First-principles data

PBEsol run on hydroxylated (101) face of α-cristobalite SiO2 with 4.9 OH nm⁻² present as single silanols, band of the Si-O stretch of O bonded to Hf and Si (mixed with the Hf-O stretch of O bonded to Hf and Si; one mode per cell) at the reacting site before the step Hf-O-H* + Zr(NMe2)4 → Hf-O-Zr(NMe2)3* + HNMe2 (earlier: HfCl4 binds at O-H and loses Cl as HCl, then H2O replaces the grafted group's Cl with OH, releasing HCl (three times)), 1.6 nm² cell (remark: such values missed their lab check in r2SCAN+rVV10) finished: wave number (harmonic) = 1036 cm-1
r²SCAN+rVV10 run on clean Ge(100)-p(2×2) with buckled dimers, gain peak (mostly the rock of CH3 bonded to N; the lower in wavenumber of 2 such) in the infrared difference spectrum (after less before, reacting groups only, field normal to the surface, 20 cm-1 line width) of the step Hf(NMe2)4 → Hf(NMe2)3* + NMe2*, 1.3 nm² cell (remark: the product may have lower forms) finished: wave number (harmonic) = 1075 cm-1
RPBE at r²SCAN's lattice run on o-hafnium oxide (space group Pca21, No. 29), silicon-vacancy pair (Si(Hf)–Va(O)), charge +2, at a 3-fold site of O, C1 symmetry, local vibrational mode: the 2nd highest of 2, mainly a stretch of O-Si (remark: its lab check passed, but had no case like this; the structure may be metastable in r2SCAN; may lie within the host's longitudinal optical band) finished: wave number within the harmonic approximation = 798 cm-1
rev-vdW-DF2 run on adsorbate-free Ru(0001), band of the antisymmetric W-F stretch of F bonded to W (one mode per cell) at the reacting site before the step WF4* → WF3* + F* (earlier: WF6 dissociates at its bond to F, then the fragment gives F to the face), 1.0 nm² cell (remark: such values missed their lab check in r2SCAN+rVV10) finished: wave number (harmonic) = 648 cm-1
r²SCAN+rVV10 run on hydroxylated α-Al2O3(0001), with 15.3 bridging OH per nm², band of the C-H stretch of CH bonded to two C and Ru (5 modes per cell) at the reacting site after the step O-H* + RuCp2 → O-Ru(C5H5)* + CpH, 1.4 nm² cell (remark: such values missed their lab check in r2SCAN+rVV10; the product may have lower forms) finished: intensity-weighted mean harmonic frequency = 3189 cm-1, anharmonic wavenumber ν̃_anh (Morse approximation) = 3060 cm-1, harmonic frequency with H replaced by D = 2363 cm-1
RPBE run on 2H-molybdenum disulfide, oxygen-titanium pair (O(S)–Ti(Mo)), 2H polytype, at the measured lattice, charge -1, Cs symmetry, local vibrational mode: the 2nd highest of 3 (remark: may lie within the host's longitudinal optical band) finished: wave number within the harmonic approximation = 475 cm-1
r²SCAN+rVV10 run on Si(100)-(2×1), with one NH2 and one H on each dimer, and every NH2 on the same side of the row, gain peak (mostly the symmetric C-H stretch of CH3 bonded to C) in the infrared difference spectrum (after less before, reacting groups only, field normal to the surface, 20 cm-1 line width) of the step N-H* + Hf(NEtMe)4 → N-Hf(NEtMe)3* + HNEtMe, 1.2 nm² cell (remark: the product may have lower forms) finished: wave number (harmonic) = 3011 cm-1
PBEsol run on amorphous InGaZnO4 surface with 6.9 OH groups per nm², band of the C-C stretch of CH3 bonded to C (mixed with the rock of CH3 bonded to C; the higher in wavenumber of 2 such; one mode per cell) at the reacting site after the step O-AlMe(OiPr)* + H2O → O-Al(OH)(OiPr)* + CH4 (earlier: AlMe2(OiPr) monomer binds at O-H and loses Me as CH4), 1.2 nm² cell (remark: such values missed their lab check in r2SCAN+rVV10; one small patch, and a learned potential made the glass; the product may have lower forms) finished: wave number (harmonic) = 1135 cm-1
r²SCAN+rVV10 run on adsorbate-free Mo(110), band of the bend of CH bonded to two C and Mo (mixed with the bend of CH bonded to two C and two Mo; C-C stretch of CH bonded to two C and Mo; the 4th highest in wavenumber of 6 such; one mode per cell) at the reacting site after the step aniline → NHPh* + H* (aniline dissociates at a bond to H), 1.1 nm² cell (remark: such values missed their lab check in r2SCAN+rVV10; the product may have lower forms) finished: wave number (harmonic) = 928 cm-1
PBEsol run on tungstenite (tungsten disulfide) (space group P63/mmc, No. 194), chlorine-hydrogen pair (Cl(S)–H(i)), 2H polytype, at the measured lattice, charge 0, Cs symmetry, local vibrational mode: the 2nd highest of 6, a bend or wag of H across its bonds to W and Cl finished: wave number within the harmonic approximation = 744 cm-1
HSE06 at r²SCAN's lattice run on zinc-blende GaAs (space group F-43m), B on Ga's site next to Cu on Ga's site, charge -2, Cs symmetry, local vibrational mode: the highest of 3 finished: harmonic wavenumber for a supercell of 64 lattice sites with single-k-point sampling = 550 cm-1
HSE06 at r²SCAN's lattice run on hafnon (hafnium silicate), boron-vacancy pair (B(Si)–Va(O)), charge 0, Cs symmetry, local vibrational mode: the 2nd highest of 2 (remark: its lab check passed, but had no case like this; may lie within the host's longitudinal optical band) finished: wave number within the harmonic approximation = 1155 cm-1